Computed values

* rutile cell of 8 TiO<sub>2</sub> formula units with 2 Ti replaced with Sc and 1 O atom removed, lowest-energy config. found, fully strained (101) epi film on IrO<sub>2</sub>, SG P1, ideal rutile a, b, c axes: r2SCAN+rVV10 (remark: not checked against measurements; the film keeps a shear from its dopants' order; undoped rutile TiO2 comes out much too soft; includes local shifts around the defects) ionic polarization from formal charges 7.0 μC/cm²